| Crystal | Space group | Method | Average Bader volume per Y atom [Å³] | Average Bader volume per Ru atom [Å³] | Average Bader volume per Al atom [Å³] |
|---|---|---|---|---|---|
| AlRu3Y2 | R-3m, rhombohedral | r2SCAN | 14.8 | 22.9 | 9.8 |